First-principles data

Q: What does r2SCAN0 give for Ba3MgZn2B3O9F3 (space group R3) (remark: doubtful: it includes the strain energy of another functional's geometry)?
A: The E<sub>mix</sub> (ref. BaZnBO<sub>3</sub>F and BaMgBO<sub>3</sub>F, both P-6) is -1.649 meV per atom.